DFT results

Co3Pd2CuSe8 in R3m by DFT (r2SCAN) => density of states within about 0.4 eV of the Fermi level 0.400 states/eV per atom
Sr₂Pt₃AuGe₄ in P-4m2, In dopant on an Au site, 1 of 4 replaced by DFT (PBEsol) => density of states within about 0.4 eV of the Fermi level 0.438 states/eV per atom
La5ZnPb3 in P63/mcm by DFT (r2SCAN) => density of states within about 0.4 eV of the Fermi level 1.025 states/eV per atom
Ca₂PtRhSi₂ in P2₁/m by TPSS => density of states within about 0.4 eV of the Fermi level 0.549 states/eV per atom
La5GeSe4 in I4/m by r2SCAN+SOC => density of states within about 0.4 eV of the Fermi level 0.479 states/eV per atom
TaPt₄Zn₃ in P4/mmm, neutral Pt-on-Zn antisite (site 2 of 2), calculated in a cell of 32 atoms by DFT (PBEsol) => density of states within about 0.4 eV of the Fermi level 0.380 states/eV per atom
SrCu₄As₂ in P4₂/mnm, Zn dopant on a Cu site, 1 of 16 replaced by DFT (LDA) => density of states within about 0.4 eV of the Fermi level 0.269 states/eV per atom
CaPd₆In₆ in C2/m, neutral vacancy on the In sublattice (14-fold site), calculated in a cell of 26 atoms by hybrid DFT (HSE06) => density of states within about 0.4 eV of the Fermi level 0.384 states/eV per atom
Ti₃TaGe₂Si₆ in C222, neutral vacancy on the Ti sublattice (next to 4 Ge and 6 Si), calculated in a cell of 48 atoms by DFT (r2SCAN) => density of states within about 0.4 eV of the Fermi level 0.288 states/eV per atom
CaGa₃Al in I4mm, Cd dopant on an Al site, 1 of 9 replaced by DFT (PBEsol) => density of states within about 0.4 eV of the Fermi level 0.262 states/eV per atom
Y₂Rh₃Cu in R-3m by HISS => density of states within about 0.4 eV of the Fermi level 0.537 states/eV per atom
Hf₂CN in R3m, B dopant on a C site, 1 of 7 replaced by hybrid DFT (HSE06) => density of states within about 0.4 eV of the Fermi level 0.274 states/eV per atom
MgY₂AlN in P4/mmm, neutral Mg-on-Al antisite, calculated in a cell of 40 atoms by r2SCAN+SOC => density of states within about 0.4 eV of the Fermi level 0.242 states/eV per atom
infinite-layer CaCuO₂ by DFT (r2SCAN) => density of states within about 0.4 eV of the Fermi level 0.172 states/eV per atom
BaSr₄InAl₅ in P-6m2, Ga dopant on an Al site (3-fold site), 1 of 20 replaced by r2SCAN+D3(BJ)-ATM+SOC => density of states within about 0.4 eV of the Fermi level 0.546 states/eV per atom
Pt4PdCu7 in P-3m1 by WC => density of states within about 0.4 eV of the Fermi level 0.440 states/eV per atom